Calculated properties

Formula, Symmetry, Case, Functional, Remark, Result, experiment
Ag2In2SSe3, "C2, no. 5", interstitial Al, "r2SCAN+rVV10, against HSE06's band edges", -, "trap depth of the deepest defect level, relative to the nearest band edge 0.32 eV", -
Ag2MgIn2S5, C2221, -, r²SCAN, -, net magnetic moment μ 0.00 μB per atom, -
AsCdPSn, "I2_12_12_1, no. 24", interstitial S, "the study of a defect (r2SCAN+rVV10, against HSE06's band edges)", -, "defect formation energy for a midgap Fermi level, minimized over the allowed atomic chemical potentials 2.12 eV; interstitial formation energy at mid-gap (elemental reference) 1.00 eV", -
Pb4(CO3)Cl6·H2O, "P2_1/m, no. 11", (001) facet, "HSE06, as a correction to r2SCAN+rVV10", -, ionization energy (HSE06) 7.55 eV, -
InRu3V2, "P-3m1, no. 164", -, r²SCAN, -, E_form -0.23 eV per atom, -
β-molybdenum diboride, -, -, r²SCAN, -, E_form -0.45 eV per atom, "MoB2 (hexagonal, P6/mmm): formation enthalpy = -96.2 kJ/mol (298 K)"
Mn3N4, "Pnma, no. 62", (121) facet, r²SCAN, -, adsorption energy of intact CO2 (r²SCAN) -0.42 eV, -
AsLa2Sn, "Cmcm, no. 63", -, r²SCAN, -, E_form -1.36 eV per atom, -
LaNb4O48P8S4Sc3, "P1, no. 1", -, r2SCANh, -, calculated minimum direct band gap 3.95 eV; calculated E_g^SOC 3.94 eV; theoretical density 2.99 g/cm^3; formation energy ΔE_cp relative to the most competing phases 48 meV per atom, -
Hf2Zn3, "Cmcm, no. 63", -, r²SCAN, -, theoretical density 10.69 g/cm^3; formation energy ΔE_cp relative to the most competing phases 22 meV per atom; cohesive energy 3.68 eV per atom; total density of states (TDOS) at E_F 0.63 per eV per atom, -
BiK3O3, "I-43m, no. 217", (100) facet, r²SCAN, -, surface formation energy 0.19 J/m², -
post-spinel CdO4Rh2, -, -, r²SCAN, -, volume per atom 10.8 A^3/atom, -
CdGa4Sb4Se, R3m, -, r2SCAN+rVV10, -, net magnetic moment μ 0.00 μB per atom, -
Cs5Bi4, C2/m, -, r2SCAN+rVV10, -, shear modulus μ 7 GPa; elastic modulus (E) 17 GPa, -
LiLaAgTe4, P4/nmm, -, HSE, -, calculated band gap 0.00 eV, -
Bi2Mg4O9, "P-3c1, no. 165", -, a search for surface states (r2SCAN), may differ on a face or cut of like energy, calculated intrusion of empty surface bands into the bulk gap 0.00 eV; calculated extent of occupied surface states into the band gap 0.00 eV; calculated total in-gap energy width of surface states 0.00 eV, -